First-principles data

r²SCAN+rVV10 gives the etch step (*Si)3Si(CH3) + H2O(g) → (*Si)3Si(OH) + CH4(g) (H2O replacing CH3) on Si(111), with one CH3 on each top Si atom (1.15 nm² cell) (remark: not checked against measurements) an adsorption energy of the unreacted molecule (negative = exothermic) of -0.12 eV, a ΔE_rxn (separated reactants → separated products) of -0.95 eV, an energy of the adsorbed product state with respect to the separated reactants of -1.07 eV and a desorption energy (E_des) of the gas-phase product of 0.13 eV. HSE06-D3(BJ)//r²SCAN+rVV10 predicts that the reaction O-SiH2I* + O3 → O-SiHI(OOOH)* (oxidant's insertion; following O-H* + SiH2I2 → O-SiH2I* + HI; the grafted Si is bonded to one O of the surface) on α-cristobalite SiO2(101) with 4.9 single silanols per nm² (1.63 nm² cell) (remark: not checked against measurements) has a precursor-state adsorption energy before reaction (negative = bound) of -0.16 eV and a reaction energy relative to the separated reactants of -3.79 eV.